Computed values

When the surface reaction WCl6(ads) + B(ads) → WCl5(ads) + BCl(ads) on W(110) is calculated with harmonic transition-state theory on rev-vdW-DF2 (remark: this method missed its lab check on barriers; only an estimate, as no saddle converged; further bonds break past the saddle), the log10 of the forward rate constant in s⁻¹ (200 °C, per site at unit coverages) is 5.8, the log10 of the forward rate constant in s⁻¹ (300 °C, per site at unit coverages) is 7.1, the log10 of the forward rate constant in s⁻¹ (400 °C, per site at unit coverages) is 7.9 and the log10 of the backward rate constant in s⁻¹ (300 °C, per site at unit coverages) is -22.7.
We ran harmonic transition-state theory on RPBE//rev-vdW-DF2 on CH4* → CH3* + H* on the Al-terminated Al3Ti(110) surface and found that its log10 of the forward rate constant in s⁻¹ (200 °C) is -7.2, its log10 of the forward rate constant in s⁻¹ (300 °C) is -4.1, its log10 of the forward rate constant in s⁻¹ (400 °C) is -1.8, its log10 of the backward rate constant in s⁻¹ (300 °C, per site at unit coverages) is 3.3 and its log10 of the reaction probability per collision from the gas (300 °C) is -17.1.